Calculated properties

r2SCAN meta-GGA run on amorphous In-Ga-Zn oxide (In:Ga:Zn = 2:1:3), O atom (bonded to 2 In and 2 Zn; 3.72 Å from the defect) at interstitial H (charge -1; as a hydroxyl; nearest metals Ga at 2.3 Å, In at 2.7 Å, Zn at 2.7 Å, In at 2.9 Å and In at 3.0 Å) (remark: not checked against measurements; a learned potential made the glass; the structure isn't a minimum in HSE06; it may ionize in a larger cell; metals trap two of the electrons, and in HSE06 such forms are almost never as stable as charge +1; without the cell's charged background, about 0.2 eV higher per unit of positive charge; with the core hole its sign may differ) finished: initial-state chemical shift of the O 1s binding energy from its mean in the defect-free film = -0.10 eV, initial-state O 1s core-level binding energy shift relative to the same atom in the defect-free structure = -0.13 eV
r2SCAN meta-GGA run on amorphous Ga-Zn oxide (Ga:Zn = 1:1), O atom (bonded to 1 Ga and 3 Zn; 3.41 Å from the defect) at interstitial H (charge -1; as H on metal; nearest metals Zn at 1.7 Å, Zn at 1.7 Å, Zn at 3.2 Å, Ga at 3.3 Å and Ga at 3.3 Å) (remark: not checked against measurements; a learned potential made the glass; usually not the lowest form at this charge; without the cell's charged background, about 0.2 eV higher per unit of positive charge; with the core hole its sign may differ) finished: initial-state chemical shift of the O 1s binding energy from its mean in the defect-free film = -0.17 eV, initial-state O 1s core-level binding energy shift relative to the same atom in the defect-free structure = -0.35 eV
r2SCAN meta-GGA run on a-GaZnO (Ga:Zn = 5:1), O atom (bonded to 3 Ga; 2.66 Å from the defect) at interstitial H (charge -1; as a hydroxyl; nearest metals Ga at 2.4 Å, Ga at 2.6 Å, Ga at 2.7 Å, Zn at 3.0 Å and Ga at 3.2 Å) (remark: not checked against measurements; a learned potential made the glass; metals trap two of the electrons; without the cell's charged background, about 0.2 eV higher per unit of positive charge; with the core hole its sign may differ) finished: initial-state chemical shift of the O 1s binding energy from its mean in the defect-free film = -0.39 eV, initial-state O 1s core-level binding energy shift relative to the same atom in the defect-free structure = -0.27 eV
r2SCAN meta-GGA run on a-GaZnO (Ga:Zn = 1:2), O atom (bonded to 1 Ga and 3 Zn; 3.01 Å from the defect) at an O vacancy with one H 2.4 Å away (charge -1; as H on metal; the missing O was bonded to 1 Ga and 3 Zn; the metals nearest to the vacant site are Zn at 1.6 Å, Ga at 1.8 Å, Zn at 2.0 Å, Zn at 2.5 Å and Zn at 3.5 Å) (remark: not checked against measurements; a learned potential made the glass; metals trap two of the electrons, and in HSE06 such forms are almost never as stable as charge +1; without the cell's charged background, about 0.2 eV higher per unit of positive charge; with the core hole its sign may differ) finished: initial-state chemical shift of the O 1s binding energy from its mean in the defect-free film = -0.01 eV, initial-state O 1s core-level binding energy shift relative to the same atom in the defect-free structure = -0.20 eV
r2SCAN meta-GGA run on amorphous In-Ga-Zn-O (In:Ga:Zn = 10:1:1), O atom (bonded to 2 In, 1 Ga and 1 Zn; 3.37 Å from the defect) at an O vacancy (charge 0; the missing O was bonded to 3 In and 1 Ga; nearest metals Ga at 1.5 Å, In at 2.2 Å, In at 2.2 Å, In at 2.8 Å and In at 3.6 Å) (remark: not checked against measurements; a learned potential made the glass; the structure isn't a minimum in HSE06; includes a lasting rearrangement of the glass; with the core hole its sign may differ) finished: initial-state chemical shift of the O 1s binding energy from its mean in the defect-free film = 0.33 eV, initial-state O 1s core-level binding energy shift relative to the same atom in the defect-free structure = -0.26 eV
r2SCAN meta-GGA run on amorphous In-Ga-Zn-O (In:Ga:Zn = 3:1:2), O atom (bonded to 1 In and 2 Ga; 2.58 Å from the defect) at interstitial H (charge -1; as a hydroxyl; nearest metals Zn at 2.4 Å, Zn at 2.5 Å, Ga at 2.9 Å, Ga at 3.2 Å and In at 3.3 Å) (remark: not checked against measurements; a learned potential made the glass; it may ionize in a larger cell; metals trap two of the electrons, and in HSE06 such forms are almost never as stable as charge +1; includes a lasting rearrangement of the glass; without the cell's charged background, about 0.2 eV higher per unit of positive charge; with the core hole its sign may differ) finished: initial-state chemical shift of the O 1s binding energy from its mean in the defect-free film = -0.32 eV, initial-state O 1s core-level binding energy shift relative to the same atom in the defect-free structure = -0.44 eV
r2SCAN meta-GGA run on amorphous In-Ga-Zn oxide (In:Ga:Zn = 1:3:2), O atom (bonded to 2 In and 1 Ga; 3.62 Å from the defect) at interstitial H (charge +1; as a hydroxyl; nearest metals Ga at 2.3 Å, Zn at 2.4 Å, Zn at 2.4 Å, Ga at 2.7 Å and Zn at 2.7 Å) (remark: not checked against measurements; a learned potential made the glass; without the cell's charged background, about 0.2 eV higher per unit of positive charge; with the core hole its sign may differ) finished: initial-state chemical shift of the O 1s binding energy from its mean in the defect-free film = -0.54 eV, initial-state O 1s core-level binding energy shift relative to the same atom in the defect-free structure = 0.11 eV
r2SCAN meta-GGA run on amorphous In-Zn oxide (In:Zn = 2:1), O atom (bonded to 2 In and 2 Zn; 2.90 Å from the defect) at an O vacancy (charge 0; the missing O was bonded to 2 In and 1 Zn; nearest metals In at 1.5 Å, In at 1.9 Å, Zn at 2.1 Å, Zn at 3.6 Å and In at 3.6 Å) (remark: not checked against measurements; a learned potential made the glass; includes a lasting rearrangement of the glass; with the core hole its sign may differ) finished: initial-state chemical shift of the O 1s binding energy from its mean in the defect-free film = -0.07 eV, initial-state O 1s core-level binding energy shift relative to the same atom in the defect-free structure = 0.12 eV
r2SCAN meta-GGA run on a-InGaO (In:Ga = 3:1), O atom (bonded to 2 In and 1 Ga; 3.37 Å from the defect) at interstitial H (charge -1; as H on metal; nearest metals In at 1.8 Å, In at 2.0 Å, Ga at 2.9 Å, In at 3.1 Å and In at 3.3 Å) (remark: not checked against measurements; a learned potential made the glass; usually not the lowest form at this charge; without the cell's charged background, about 0.2 eV higher per unit of positive charge; with the core hole its sign may differ) finished: initial-state chemical shift of the O 1s binding energy from its mean in the defect-free film = 0.39 eV, initial-state O 1s core-level binding energy shift relative to the same atom in the defect-free structure = -0.01 eV
r2SCAN meta-GGA run on amorphous In-Ga-Zn-O (In:Ga:Zn = 1:2:1), O atom (bonded to 1 In and 2 Ga; 2.74 Å from the defect) at an O vacancy with one H 2.3 Å away (charge -1; as H on metal; the missing O was bonded to 1 In, 2 Ga and 1 Zn; the metals nearest to the vacant site are Ga at 1.6 Å, In at 1.7 Å, Ga at 2.5 Å, Zn at 2.6 Å and In at 3.7 Å) (remark: not checked against measurements; a learned potential made the glass; metals trap two of the electrons, and in HSE06 such forms are almost never as stable as charge +1; without the cell's charged background, about 0.2 eV higher per unit of positive charge; with the core hole its sign may differ) finished: initial-state chemical shift of the O 1s binding energy from its mean in the defect-free film = -0.53 eV, initial-state O 1s core-level binding energy shift relative to the same atom in the defect-free structure = -0.17 eV
r2SCAN meta-GGA run on amorphous In-Ga-Zn-O (In:Ga:Zn = 5:1:3), O atom (bonded to 3 In and 1 Zn; 3.77 Å from the defect) at an O vacancy with one H 3.8 Å away (charge -1; as H on metal; the missing O was bonded to 1 Ga and 2 Zn; the metals nearest to the vacant site are In at 1.6 Å, In at 1.8 Å, Zn at 1.9 Å, Zn at 3.5 Å and In at 3.6 Å) (remark: not checked against measurements; a learned potential made the glass; it may ionize in a larger cell; metals trap two of the electrons, and in HSE06 such forms are almost never as stable as charge +1; without the cell's charged background, about 0.2 eV higher per unit of positive charge; with the core hole its sign may differ) finished: initial-state chemical shift of the O 1s binding energy from its mean in the defect-free film = -0.16 eV, initial-state O 1s core-level binding energy shift relative to the same atom in the defect-free structure = -0.06 eV
r2SCAN meta-GGA run on a-InZnO (In:Zn = 5:1), O atom (bonded to 3 In; 3.73 Å from the defect) at interstitial H (charge -1; as H on metal; nearest metals Zn at 1.7 Å, In at 2.0 Å, Zn at 2.5 Å, Zn at 3.2 Å and In at 3.3 Å) (remark: not checked against measurements; a learned potential made the glass; usually not the lowest form at this charge; without the cell's charged background, about 0.2 eV higher per unit of positive charge; with the core hole its sign may differ) finished: initial-state chemical shift of the O 1s binding energy from its mean in the defect-free film = -0.49 eV, initial-state O 1s core-level binding energy shift relative to the same atom in the defect-free structure = 0.00 eV
r2SCAN meta-GGA run on a-InZnO (In:Zn = 1:5), O atom (neighbours Zn at 1.97 Å (which has 4 O), In at 2.07 Å (5 O), Zn at 2.08 Å (5 O)), defect-free, quenched sample 6 (remark: not checked against measurements; a learned potential made the glass) finished: initial-state chemical shift of the O 1s binding energy from its mean in the defect-free film = -0.37 eV
r2SCAN meta-GGA run on amorphous In-Ga-Zn-O (In:Ga:Zn = 3:2:1), O atom (neighbours In at 2.01 Å (which has 5 O), In at 2.11 Å (5 O), In at 2.19 Å (5 O); 2.63 Å from the defect) at an O vacancy (charge +2; the missing O was bonded to 3 In and 1 Ga; nearest metals In at 2.3 Å, In at 2.4 Å, Ga at 2.4 Å, In at 2.5 Å and Ga at 3.7 Å) (remark: not checked against measurements; a learned potential made the glass; without the cell's charged background, about 0.2 eV higher per unit of positive charge; with the core hole its sign may differ) finished: initial-state chemical shift of the O 1s binding energy from its mean in the defect-free film = 0.52 eV, initial-state O 1s core-level binding energy shift relative to the same atom in the defect-free structure = 0.59 eV
r2SCAN meta-GGA run on a-InZnO (In:Zn = 1:2), O atom (bonded to 1 In and 3 Zn; 3.80 Å from the defect) at interstitial H (charge +1; as a hydroxyl; nearest metals Zn at 2.4 Å, Zn at 2.5 Å, In at 2.7 Å, In at 2.7 Å and Zn at 3.0 Å) (remark: not checked against measurements; a learned potential made the glass; without the cell's charged background, about 0.2 eV higher per unit of positive charge; with the core hole its sign may differ) finished: initial-state chemical shift of the O 1s binding energy from its mean in the defect-free film = 0.06 eV, initial-state O 1s core-level binding energy shift relative to the same atom in the defect-free structure = 0.11 eV
r2SCAN meta-GGA run on a-InGaO (In:Ga = 1:1), O atom (bonded to 1 In and 2 Ga; 2.78 Å from the defect) at an O vacancy holding one H (charge +1; as H on metal; the missing O was bonded to 3 In and 1 Ga; nearest metals Ga at 1.9 Å, In at 2.3 Å, In at 2.6 Å, In at 2.7 Å and Ga at 3.6 Å) (remark: not checked against measurements; a learned potential made the glass; without the cell's charged background, about 0.2 eV higher per unit of positive charge; with the core hole its sign may differ) finished: initial-state chemical shift of the O 1s binding energy from its mean in the defect-free film = 0.71 eV, initial-state O 1s core-level binding energy shift relative to the same atom in the defect-free structure = 0.05 eV
r2SCAN meta-GGA run on amorphous form of Ga₂O₃, O atom (bonded to 3 Ga; 3.01 Å from the defect) at an O vacancy (charge 0; the missing O was bonded to 3 Ga; nearest metals Ga at 1.4 Å, Ga at 1.5 Å, Ga at 2.8 Å, Ga at 3.2 Å and Ga at 3.3 Å) (remark: not checked against measurements; a learned potential made the glass; with the core hole its sign may differ) finished: initial-state chemical shift of the O 1s binding energy from its mean in the defect-free film = -0.67 eV, initial-state O 1s core-level binding energy shift relative to the same atom in the defect-free structure = 0.08 eV
r2SCAN meta-GGA run on amorphous In-Ga-Zn-O (In:Ga:Zn = 2:3:1), O atom (bonded to 1 In and 2 Ga; 3.46 Å from the defect) at interstitial H (charge -1; as a hydroxyl; nearest metals Ga at 2.5 Å, In at 2.6 Å, In at 2.7 Å, In at 3.0 Å and In at 3.2 Å) (remark: not checked against measurements; a learned potential made the glass; it may ionize in a larger cell; metals trap two of the electrons, and in HSE06 such forms are almost never as stable as charge +1; without the cell's charged background, about 0.2 eV higher per unit of positive charge; with the core hole its sign may differ) finished: initial-state chemical shift of the O 1s binding energy from its mean in the defect-free film = 0.01 eV, initial-state O 1s core-level binding energy shift relative to the same atom in the defect-free structure = -0.06 eV
r2SCAN meta-GGA run on a-GaZnO (Ga:Zn = 2:1), O atom (bonded to 3 Ga; 3.46 Å from the defect) at an O vacancy (charge 0; the missing O was bonded to 2 Ga and 1 Zn; nearest metals Zn at 1.3 Å, Ga at 1.6 Å, Ga at 2.8 Å, Ga at 3.2 Å and Ga at 3.5 Å) (remark: not checked against measurements; a learned potential made the glass; includes a lasting rearrangement of the glass; with the core hole its sign may differ) finished: initial-state chemical shift of the O 1s binding energy from its mean in the defect-free film = 0.59 eV, initial-state O 1s core-level binding energy shift relative to the same atom in the defect-free structure = -0.23 eV
r2SCAN meta-GGA run on amorphous In-Ga-Zn-O (In:Ga:Zn = 1:1:2), O atom (bonded to 1 In, 1 Ga and 1 Zn; 3.00 Å from the defect) at an O vacancy (charge +2; the missing O was bonded to 1 In, 1 Ga and 1 Zn; nearest metals In at 2.2 Å, Ga at 2.3 Å, Zn at 2.4 Å, Zn at 3.2 Å and Zn at 3.3 Å) (remark: not checked against measurements; a learned potential made the glass; without the cell's charged background, about 0.2 eV higher per unit of positive charge; with the core hole its sign may differ) finished: initial-state chemical shift of the O 1s binding energy from its mean in the defect-free film = 0.41 eV, initial-state O 1s core-level binding energy shift relative to the same atom in the defect-free structure = 0.68 eV
r2SCAN meta-GGA run on a-InGaO (In:Ga = 1:5), O atom (bonded to 3 Ga; 3.08 Å from the defect) at an O vacancy holding two H (charge 0; as two H on metals; the missing O was bonded to 3 Ga; nearest metals Ga at 1.9 Å, Ga at 1.9 Å, Ga at 2.1 Å, Ga at 3.1 Å and Ga at 3.6 Å) (remark: not checked against measurements; a learned potential made the glass; with the core hole its sign may differ) finished: initial-state chemical shift of the O 1s binding energy from its mean in the defect-free film = -0.26 eV, initial-state O 1s core-level binding energy shift relative to the same atom in the defect-free structure = -0.24 eV
r2SCAN meta-GGA run on underdense amorphous InGaZnO₄ of density 5.53 g/cm³, O atom (bonded to 1 In and 2 Ga; to 2 In and 2 Ga without the defect; 3.72 Å from the defect) at an O vacancy with one H 2.6 Å away (charge -1; as H on metal; the missing O was bonded to 2 In and 1 Zn; the metals nearest to the vacant site are In at 1.5 Å, In at 1.9 Å, Zn at 3.3 Å, Zn at 3.4 Å and Zn at 3.5 Å) (remark: not checked against measurements; a learned potential made the glass; the structure isn't a minimum in HSE06; metals trap two of the electrons, and in HSE06 such forms are almost never as stable as charge +1; without the cell's charged background, about 0.2 eV higher per unit of positive charge; with the core hole its sign may differ) finished: initial-state chemical shift of the O 1s binding energy from its mean in the defect-free film = 0.25 eV, initial-state O 1s core-level binding energy shift relative to the same atom in the defect-free structure = -0.35 eV
r2SCAN meta-GGA run on a-InZnO (In:Zn = 1:1), O atom (bonded to 2 In and 1 Zn; 2.58 Å from the defect) at interstitial H (charge -1; as a hydroxyl; nearest metals Zn at 2.6 Å, Zn at 2.6 Å, In at 2.7 Å, In at 2.7 Å and Zn at 3.0 Å) (remark: not checked against measurements; a learned potential made the glass; it may ionize in a larger cell; metals trap two of the electrons, and in HSE06 such forms are almost never as stable as charge +1; includes a lasting rearrangement of the glass; without the cell's charged background, about 0.2 eV higher per unit of positive charge; with the core hole its sign may differ) finished: initial-state chemical shift of the O 1s binding energy from its mean in the defect-free film = -0.24 eV, initial-state O 1s core-level binding energy shift relative to the same atom in the defect-free structure = 0.06 eV
r2SCAN meta-GGA run on amorphous In-Ga-Zn oxide (In:Ga:Zn = 3:1:1), O atom (bonded to 2 In and 1 Ga; to 2 In and 2 Zn without the defect; 3.60 Å from the defect) at interstitial H (charge -1; as a hydroxyl; nearest metals Zn at 2.4 Å, In at 2.6 Å, Ga at 2.6 Å, In at 2.7 Å and In at 2.9 Å) (remark: not checked against measurements; a learned potential made the glass; metals trap two of the electrons, and in HSE06 such forms are almost never as stable as charge +1; includes a lasting rearrangement of the glass; without the cell's charged background, about 0.2 eV higher per unit of positive charge; with the core hole its sign may differ) finished: initial-state chemical shift of the O 1s binding energy from its mean in the defect-free film = -0.35 eV, initial-state O 1s core-level binding energy shift relative to the same atom in the defect-free structure = -0.46 eV
r2SCAN meta-GGA run on amorphous In-Ga-Zn-O (In:Ga:Zn = 1:3:6), O atom (bonded to 1 Ga and 3 Zn; 2.76 Å from the defect) at an O vacancy (charge 0; the missing O was bonded to 2 Ga and 1 Zn; nearest metals Ga at 1.0 Å, Ga at 2.0 Å, Zn at 2.4 Å, Zn at 3.1 Å and Zn at 3.6 Å) (remark: not checked against measurements; a learned potential made the glass; with the core hole its sign may differ) finished: initial-state chemical shift of the O 1s binding energy from its mean in the defect-free film = 0.11 eV, initial-state O 1s core-level binding energy shift relative to the same atom in the defect-free structure = -0.28 eV
r2SCAN meta-GGA run on amorphous In-Ga-Zn-O (In:Ga:Zn = 2:1:2), O atom (bonded to 3 In and 1 Zn; 3.07 Å from the defect) at interstitial H (charge -1; as a hydroxyl; nearest metals In at 2.6 Å, Zn at 2.6 Å, Zn at 2.6 Å, In at 2.7 Å and In at 2.8 Å) (remark: not checked against measurements; a learned potential made the glass; it may ionize in a larger cell; metals trap two of the electrons, and in HSE06 such forms are almost never as stable as charge +1; without the cell's charged background, about 0.2 eV higher per unit of positive charge; with the core hole its sign may differ) finished: initial-state chemical shift of the O 1s binding energy from its mean in the defect-free film = 0.23 eV, initial-state O 1s core-level binding energy shift relative to the same atom in the defect-free structure = -0.19 eV
r2SCAN meta-GGA run on amorphous In-Ga-Zn-O (In:Ga:Zn = 4:1:1), O atom (bonded to 4 In; 2.85 Å from the defect) at an O vacancy holding one H (charge -1; as H on metal; the missing O was bonded to 4 In; nearest metals In at 1.9 Å, In at 1.9 Å, In at 2.2 Å, In at 2.7 Å and In at 3.9 Å) (remark: not checked against measurements; a learned potential made the glass; it may ionize in a larger cell; metals trap two of the electrons, and in HSE06 such forms are almost never as stable as charge +1; without the cell's charged background, about 0.2 eV higher per unit of positive charge; with the core hole its sign may differ) finished: initial-state chemical shift of the O 1s binding energy from its mean in the defect-free film = -0.03 eV, initial-state O 1s core-level binding energy shift relative to the same atom in the defect-free structure = -0.13 eV
r2SCAN meta-GGA run on amorphous In-Ga-Zn-O (In:Ga:Zn = 5:1:6), O atom (bonded to 2 In and 1 Zn; 3.83 Å from the defect) at interstitial H (charge +1; as a hydroxyl; nearest metals In at 2.5 Å, In at 2.6 Å, In at 2.7 Å, Ga at 2.7 Å and Zn at 3.0 Å) (remark: not checked against measurements; a learned potential made the glass; without the cell's charged background, about 0.2 eV higher per unit of positive charge; with the core hole its sign may differ) finished: initial-state chemical shift of the O 1s binding energy from its mean in the defect-free film = -0.41 eV, initial-state O 1s core-level binding energy shift relative to the same atom in the defect-free structure = 0.01 eV
r2SCAN meta-GGA run on amorphous form of In₂O₃, O atom (bonded to 4 In; 3.35 Å from the defect) at an O vacancy with one H 3.8 Å away (charge -1; as H on metal; the missing O was bonded to 3 In; the metals nearest to the vacant site are In at 1.8 Å, In at 1.9 Å, In at 2.2 Å, In at 3.5 Å and In at 3.5 Å) (remark: not checked against measurements; a learned potential made the glass; it may ionize in a larger cell; metals trap two of the electrons, and in HSE06 such forms are almost never as stable as charge +1; without the cell's charged background, about 0.2 eV higher per unit of positive charge; with the core hole its sign may differ) finished: initial-state chemical shift of the O 1s binding energy from its mean in the defect-free film = 0.32 eV, initial-state O 1s core-level binding energy shift relative to the same atom in the defect-free structure = 0.18 eV
r2SCAN meta-GGA run on a-GaZnO (Ga:Zn = 1:5), O atom (bonded to 1 Ga and 3 Zn; 2.94 Å from the defect) at an O vacancy holding two H (charge +2; as one H on metal and a hydroxyl; the missing O was bonded to 4 Zn; nearest metals Zn at 1.9 Å, Zn at 2.0 Å, Zn at 2.4 Å, Zn at 2.7 Å and Zn at 3.5 Å) (remark: not checked against measurements; a learned potential made the glass; without the cell's charged background, about 0.2 eV higher per unit of positive charge; with the core hole its sign may differ) finished: initial-state chemical shift of the O 1s binding energy from its mean in the defect-free film = 0.42 eV, initial-state O 1s core-level binding energy shift relative to the same atom in the defect-free structure = 0.02 eV